HSE06 ΔSCF on r2SCAN+rVV10 geometries gives an S atom (bonded to 2 Si of the surface) of adsorbed atomic S on bare Si(100) in the p(2×2) buckled-dimer reconstruction (θ = 0.85 nm⁻²) (remark: not checked against measurements) a sulfur 2p3/2 core-electron binding energy shift (ΔCEBE) from S bonded to 2 H in gaseous H2S of -3.65 eV.

r²SCAN gives the hcp Ru (10-11)[1-210] symmetrical tilt grain boundary containing Si (replacing Ru, 2.53 solute atoms per nm²) a smallest distance between an silicon atom and any ruthenium atom of 2.49 Å, a Si solute Bader net charge of 0.42 e and a segregation-induced normal expansion of the grain boundary, relative to the undecorated boundary of -0.05 Å.

harmonic transition-state theory on rev-vdW-DF2 predicts that the reaction SiH3N(CH3)2* → SiH2N(CH3)2* + H* on Ni-terminated δ-Ni2Si(100) (axes b < a < c) (remark: this method missed its lab check on barriers; it probably has a faster way to split) has a base-10 logarithm of the forward reaction rate constant in s⁻¹ at 200 °C of 12.8, a base-10 logarithm of the forward reaction rate constant in s⁻¹ at 300 °C of 13.0, a base-10 logarithm of the forward reaction rate constant in s⁻¹ at 400 °C of 13.1, a log10 of the reverse reaction rate per site in s⁻¹ at unit coverages and 300 °C of 7.8 and a log10 of the fraction of gas-phase collisions with the surface that lead to reaction at 300 °C of 0.0.

LAK on r2SCAN geometries predicts that an O atom (bonded to 2 In and 1 Ga; to 2 In and 2 Ga without the defect; 2.51 Å from the defect) at an O vacancy holding one H (charge -1; as H on metal; the missing O was bonded to 2 In and 1 Ga; nearest metals In at 1.7 Å, In at 1.8 Å, In at 2.1 Å, In at 3.0 Å and In at 3.6 Å) in amorphous In-Ga-Zn-O (In:Ga:Zn = 4:1:1) (remark: such values missed their lab check; a learned potential made the glass; it may ionize in a larger cell; metals trap two of the electrons, and in HSE06 such forms are almost never as stable as charge +1) has a ¹⁷O quadrupolar coupling constant C_Q of 4.27 MHz.

HSE gives substitutional F on the O site in amorphous In-Ga-O (In:Ga = 2:1) (remark: a learned potential made the glass; not checked against measurements; some of its traps are shallow in r2SCAN, and may ionise in a larger cell) a SD of the (+1/-1) CTL over sites of 0.36 eV.

HSE06 (relaxed in HSE06) predicts that nitrogen substituting for oxygen in amorphous indium gallium zinc oxide (In:Ga:Zn = 2:1:3) (first shell of the O site before the defect is introduced: Zn at 1.89 Å, In at 2.05 and 2.12 Å) (remark: a learned potential made the glass; not checked against measurements, and a related check on crystals missed; the RPA puts such levels lower in energy; one site in one model) has an E_CBM - E(1+/1−) of 0.21 eV.

RPBE//r2SCAN+rVV10 gives initially clean amorphous Al2O3 after adsorption of 7.2 HCl/nm² (cell area 1.11 nm²) (remark: a rebuilt layer, which a real surface needn't reach; one patch of a glass that a learned potential made) a shift of the vacuum level from the unmodified surface, relative to the potential deep in the slab of 2.03 eV.

r²SCAN predicts that a Zn atom (bonded to 5 O; 3.85 Å from the defect) at an O vacancy (charge +2; the missing O was bonded to 1 In, 1 Ga and 1 Zn; nearest metals Zn at 2.3 Å, Ga at 2.7 Å, In at 3.0 Å, In at 3.1 Å and Ga at 3.4 Å) in amorphous In-Ga-Zn-O (In:Ga:Zn = 2:1:2) (remark: not checked against measurements; a learned potential made the glass; without the cell's charged background, about 0.2 eV higher per unit of positive charge; with the core hole its sign may differ) has a Zn 1s XPS binding energy shift (initial-state approximation) referenced to the mean of all Zn sites in the defect-free film of -0.06 eV and a defect-induced initial-state shift in the Zn 1s binding energy of the same atom of 0.06 eV.

r2SCAN+rVV10 with PBEsol's Born charges and ε∞ gives rutile TiO2 codoped with 1 Al_Ti and 1 F_O per 8 f.u. (most stable configuration found, pseudomorphic (110) film on IrO2, Cm symmetry, parent rutile axes a ≤ b, monodomain, 0 K, fixed strain) (remark: this method missed its lab check; the cell is polar, so this may be a frozen ferroelectric's response; undoped rutile TiO2 comes out much too soft) a directionally averaged static relative permittivity εr of 68.5, an out-of-plane static κ of 94.3, a static relative permittivity along the a axis of 77.6, a static permittivity εb of 77.6 and a zero-frequency relative permittivity for E ∥ c of 50.3.

HSE06 on r2SCAN geometries predicts that an O atom (bonded to 2 In, 1 Ga and 1 Zn; to 2 In and 1 Ga without the defect; 3.28 Å from the defect) at an O vacancy holding two H (charge +2; as one H on metal and a hydroxyl; the missing O was bonded to 3 Zn; nearest metals Zn at 1.8 Å, Zn at 2.2 Å, Zn at 2.5 Å, Zn at 3.2 Å and In at 3.7 Å) in amorphous InGaZnO4 (cooled at 270 K/ps) (remark: such values missed their lab check; a learned potential made the glass) has a ¹⁷O quadrupolar coupling constant C_Q of 3.23 MHz.

r2SCAN+rVV10 on rev-vdW-DF2 geometries gives an ordered monolayer of the amine C6H7N (R-NH2 → RNH2*, R = phenyl) on bare TiN(100) (remark: this kind of calculation missed its lab check) an energetically most favorable coverage on a per-molecule basis (out of 3.2, 3.74 and 4.48) of 3.20 molecules/nm².

ωB97M-V//ωB97X-D3(BJ) predicts that gaseous Rh(EtCp) (name: (ethylcyclopentadienyl)rhodium) has a Rh 5s weight in the excess-electron MO of the relaxed anion of 84 %, a proportion of the added electron's orbital lying outside the occupied shells of the free atoms at the optimized anion geometry of 12 % and a √⟨r²⟩ of the excess-electron orbital at the anion's equilibrium structure of 2.5 Å.